Computed values

Task: estimate the r2SCAN+SOC result for a (0001)-oriented surface of MoW₂Ta₂ (R-3m, No. 166) (film 13.7 angstroms in thickness).
Answer: electron work function 3.77 eV

Task: estimate the HSE06 result for the (10-10) surface of Ti2Ge (P-62m) (17.9 Å film).
Answer: electron work function 3.87 eV

Q: What does PBEsol give for a (100)-oriented surface of InZr₅ (Cmmm, No. 65) (film 4.4 angstroms in thickness)?
A: The electron work function is 3.75 eV.

Q: What does r2SCAN+SOC give for the (010) surface of Si3CSn2 (Cm) (7.7 Å film)?
A: The electron work function is 4.73 eV.

Task: estimate the MS0 result for a (001)-oriented surface of Sc₄CSn₂ (I4/mmm, No. 139) (film 22.2 angstroms in thickness).
Answer: electron work function 3.53 eV

Q: What does HSE06 give for a (010)-oriented surface of BiAu (Fddd, No. 70) (film 9.1 angstroms in thickness)?
A: The electron work function is 4.36 eV.

Task: estimate the PBEsol result for a (11-20)-oriented surface of In₂Pt₄LaCa (P-6m2, No. 187) (film 6.9 angstroms in thickness).
Answer: electron work function 3.73 eV

Task: estimate the HISS result for a (100)-oriented surface of SnPt₅ (C2/m, No. 12) (film 12.5 angstroms in thickness).
Answer: electron work function 5.02 eV